formula & symmetry & case & theory & remark & result & measured \\
\hline
rubidium tin oxide (Rb$_{2}$Sn$_{3}$O$_{7}$) & Pnma & element: Rb & r2SCAN, harmonic & - & RMS displacement of Rb along one axis at 298 K (r2SCAN) 0.105 angstrom & - \\
intermetallic ScPtCu$_{2}$ & I4/mmm & - & DFT-r2SCAN & - & density ρ 10.57 g cm⁻³; formation energy with respect to competing phases 40 meV/atom; E$_{coh}$ 4.99 eV/atom; N(E$_{F}$) 0.40 per eV per atom & - \\
A15 Ti$_{3}$Hg & Pm-3n & - & r2SCAN, from the optical spectrum & - & free-carrier plasma frequency ω$_{p}$ 2.25 eV & - \\
intermetallic La$_{2}$Cu$_{2}$Sn(211) slab & P4/mbm & - & DFT-r2SCAN & - & work function 3.25 eV & - \\
AgPN$_{2}$(101) slab & I-42d & - & DFT-r2SCAN & may be polar & surface energy γ 1.56 J/m^2 & - \\
calcium gold germanide (Ca$_{2}$Au$_{6}$Ge$_{3}$) & P-62m & - & DFT-r2SCAN & - & mean atomic volume 20.7 Å^3/atom & - \\
Ti$_{2}$SiN(10-10) slab & P6$_{3}$/mmc & - & DFT-r2SCAN & - & surface energy γ 1.63 J/m^2 & - \\
zinc beryllium telluride (ZnBe$_{2}$Te$_{3}$) & Cc & (33-1) slab & r2SCAN+rVV10 & - & surface energy γ 0.52 J/m^2 & - \\
NaCl-type strontium sulphide & - & - & DFT-HSE06 & - & calculated direct band gap 3.99 eV & smallest direct gap = 4.83 eV (NaCl type, single crystal, 2 K, direct gap at X point) \\
SrPt2As2 & P21/c & - & r2SCAN+rVV10 & - & rigidity modulus 35 GPa; Young's modulus E 94 GPa & - \\
barium copper oxide (BaCu$_{2}$O$_{2}$) & I4$_{1}$/amd & temperature: 300 & DFT-HSE06 & - & BTE-calculated κ$_{latt}$ in the direction of easiest heat flow at 300 K (DFT-HSE06) 2.85 W/(m K); HSE06-BTE average κ$_{lat}$ at 300 K with no isotope scattering 2.53 W/(m K); four-phonon scattering fraction for heat-carrying phonons at 300 K (BTE, HSE06) 17.1 %; MFP below which phonons contribute 50% of κ$_{lat}$ at 300 K (HSE06, BTE) 9.4 nm; BTE-calculated a-axis lattice thermal conductivity κ$_{L}$ at T = 300 K at the HSE06 level 2.85 W/(m K); lattice thermal conductivity along the b axis at 300 K from the Boltzmann transport equation with HSE06 2.85 W/(m K) & - \\
platinum tin selenide (PtSnSe) & P2$_{1}$3 & - & r2SCAN+rVV10 & - & rigidity modulus 63 GPa; Young's modulus E 161 GPa & - \\
strontium magnesium tantalate & P-3m1 & gap: own & MPB, on r2SCAN & - & lower wavelength bound of a waveguide's anomalous-dispersion regime 672 nm & - \\
lutetium ruthenium oxide (Lu$_{2}$Ru$_{2}$O$_{7}$) & Fd-3m & gap: own, wavelength: 248, period: 100, width: 30, height: 150 & r2SCAN, with independent particles & - & real part of the film's complex refractive index at 248 nm 2.39; k$_{film}$(248 nm) 0.83 & - \\
MnCoGa & P-3m1 & - & DFT-r2SCAN & - & K$_{0}$ 128 GPa & - \\
Mo2Si & P-31m & - & phonons alone in r2SCAN, at 300 K & - & electronic mean free path ℓ at T = 300 K from r²SCAN, with any spin–orbit coupling correction included 5.5 nm; electron-phonon resistivity ρ$_{e}$-ph at T = 300 K 42.47 uOhm cm & - \\